Computed values

1. TeSe2 (C2): r²SCAN formation energy per atom -0.01 eV atom⁻¹
2. Na3Zn2SbO6 (C2/m): r²SCAN formation energy per atom -1.78 eV atom⁻¹
3. rhombohedral TlBa2NbO6 (R-3): HSE formation energy per atom -2.41 eV atom⁻¹
4. RbGaH4 (F-43m): GGA-PBEsol formation energy per atom -0.19 eV atom⁻¹
5. orthorhombic La3P2I (Immm): r2SCAN+rVV10 formation energy per atom -1.69 eV atom⁻¹
6. monoclinic Sr3As12P2 (P21/c): r2SCAN+rVV10 formation energy per atom -0.50 eV atom⁻¹
7. monoclinic NaLi4ReO6 (C2): r²SCAN formation energy per atom -2.06 eV atom⁻¹
8. monoclinic K2MgPdF6 (C2/m), spin-paired calculation: rev-vdW-DF2 formation energy per atom -2.66 eV atom⁻¹
9. hexagonal ScAuGe (P63mc): r²SCAN formation energy per atom -0.79 eV atom⁻¹
10. TiCrH4 (R-3m): r²SCAN formation energy per atom -0.28 eV atom⁻¹
11. SnS (R3m): r2SCAN+rVV10 formation energy per atom -0.43 eV atom⁻¹; vs measured: SnS (Pnma): formation enthalpy -102 kJ/mol
12. monoclinic OsAsP (P2/m): r²SCAN formation energy per atom -0.40 eV atom⁻¹
13. rhombohedral BaCa(CO3)2 (R-3): r²SCAN formation energy per atom -2.43 eV atom⁻¹
14. monoclinic AgAuCl4 (C2/c): r2SCAN+D4 formation energy per atom -0.56 eV atom⁻¹
15. orthorhombic Ba2Sr2SnTe5 (Imm2): r2SCAN+rVV10 formation energy per atom -1.68 eV atom⁻¹
16. trigonal Li2Lu5H2Te6 (P-3m1): r²SCAN formation energy per atom -1.11 eV atom⁻¹